Simulation summary

We ran r²SCAN on As2InRh5Y (P4/mmm) and found that its average QTAIM atomic volume of Y is 14.9 Å^3, its average QTAIM atomic volume of Rh is 17.1 Å^3, its average QTAIM atomic volume of In is 14.5 Å^3 and its average QTAIM atomic volume of As is 16.6 Å^3. When Au3PtSc4 (Pmm2) is calculated with r²SCAN, the DOS(EF) (with SOC) is 0.69 per eV per atom. When Ga2Pt8Sb (C2/m) is calculated with r²SCAN, the nearest-neighbour bond length d(Pt–Ga) is 2.55 Å and the nearest-neighbour bond length d(Pt–Sb) is 2.58 Å. When Cu4RuY5 (P4/mmm) is calculated with r²SCAN, the calculated energy band gap is 0.00 eV.